First-principles data

We ran CCSD(T)//PBE0-D3(BJ) on the gas-phase reaction AlH2(OEt) → AlH + EtOH (remark: not checked against measurements) and found that its ΔH_rxn at 298 K is 251.1 kJ mol⁻¹.

We ran HSE06 on r²SCAN geometries on an O atom (bonded to 5 Zn; to 4 Zn without the defect; 3.82 Å from the defect) at an O vacancy (charge +2; the missing O was bonded to 4 Zn; nearest metals Zn at 2.4 Å, Zn at 2.5 Å, Zn at 2.5 Å, Zn at 2.6 Å and Zn at 2.8 Å) in a-InZnO (In:Zn = 1:3) (remark: such values missed their lab check; a learned potential made the glass) and found that its oxygen-17 quadrupolar coupling C_Q is 2.23 MHz.

When dissociation of adsorbed cyclo[C(CC)CHCHC(CH2)CHCH] into cyclo[C(CC)CHCHC(CH)CHCH]* and H* on Ru(0001) is calculated with r²SCAN+rVV10//rev-vdW-DF2 (remark: the same calculation in rev-vdW-DF2 missed its lab check), the barrier height from the adsorbed reactant to the transition state is 0.59 eV.

We ran r²SCAN+rVV10 on the band of the antisymmetric C-H stretch of CH3 bonded to Si (16 modes per cell) on α-cristobalite SiO2(101) with 4.9 Si-CH3 per nm² (1.6 nm² cell) (remark: not checked against measurements) and found that its integrated IR absorption intensity per cell, polarised along the surface normal is 2.0 km/mol.